* Ge2 Hf1 O8 Zr1 [No. 2]: SevenNet-l3i5 (machine-learned potential) bulk modulus 201 GPa
* C1 Nb1 Ta3 [No. 12]: PBEsol bulk modulus 223 GPa
* Ag1 Au3 Pt4 W4 [No. 107]: EAM (force field) (remark: doubtful: it relaxed to a cell whose proportions differ from the given one's by over 8%) bulk modulus 155 GPa
* Ge1 Si8 Sn1 [No. 8]: PET-MAD-S 1.6 (machine-learned potential) bulk modulus 79 GPa
* Au1 Pt2 Zn1 [No. 15]: PET-OMAD-S (machine-learned potential) bulk modulus 200 GPa
* Pb4Cd3S5Te2 [Cm]: PBEsol bulk modulus 56 GPa
* Ag1 Ga2 La8 [No. 12]: PET-MAD-S 1.6 (machine-learned potential) bulk modulus 36 GPa
* tausonite (STO): r2SCAN bulk modulus 191 GPa [experimental value: bulk modulus 179 GPa]
* Br6 Cs2 Ta1 [No. 225]: MACE-MPA-0 (machine-learned potential) bulk modulus 9 GPa
* Co1 O6 Sr2 U1 [No. 225]: PBEsol bulk modulus 139 GPa
* Ti3Nb3C2As2 [Cm]: PET-MAD-S 1.6 (machine-learned potential) bulk modulus 167 GPa
* TaTiCo4Al10 [C2/m]: PBEsol bulk modulus 139 GPa
* Cl2 Hg1 S2 Sb2 [No. 12]: r2SCAN bulk modulus 14 GPa
* Ge1 O8 Si1 Zr2 [No. 119]: HSE06 bulk modulus 221 GPa
* Pt1 Ta5 W4 [No. 123]: PBEsol bulk modulus 263 GPa
* Cu4SnPb7 [P-43m]: PBEsol bulk modulus 60 GPa
* Ga4 In1 P2 Sb3 [No. 160]: MACE-MPA-0 (machine-learned potential) bulk modulus 55 GPa
* Pd1 Rb2 Se2 [No. 71]: PBEsol bulk modulus 30 GPa
* Ba1 Sb2 Sn1 Zn1 [No. 36]: MACE-MPA-0 (machine-learned potential) bulk modulus 33 GPa
* B1 K2 Na1 P2 [No. 12]: r2SCAN bulk modulus 22 GPa
* Mo8 Ta2 W1 [No. 12]: PBEsol bulk modulus 271 GPa
* Sr3 Y1 Zn4 [No. 123]: PET-MAD-S 1.6 (machine-learned potential) bulk modulus 33 GPa
* Pd1 Pt2 Sc3 Sn3 [No. 189]: PET-OMAD-S (machine-learned potential) bulk modulus 120 GPa
* In2 Se1 Te1 [No. 186]: MACE-MPA-0+D3(BJ) (machine-learned potential) bulk modulus 25 GPa
* Ca2 Ga1 Ir1 Rh1 [No. 5]: PBEsol bulk modulus 94 GPa
* Al1 O2 S1 Y1 [No. 99]: PBEsol bulk modulus 125 GPa
* Ag1 Al1 Li1 Sc1 Se4 [No. 82]: r2SCAN bulk modulus 44 GPa
* Nb2 Ni1 [No. 129]: MACE-MPA-0 (machine-learned potential) bulk modulus 187 GPa
* Ge1 Pt1 Si1 Ti2 [No. 26]: PET-MAD-S 1.6 (machine-learned potential) bulk modulus 146 GPa
* Ca1 Cu1 La1 Te3 [No. 11]: MACE-MPA-0 (machine-learned potential) bulk modulus 31 GPa
* TlHgGaF6 [P312]: PBEsol bulk modulus 33 GPa
* Mg2 Ra1 S3 [No. 71]: PBEsol bulk modulus 57 GPa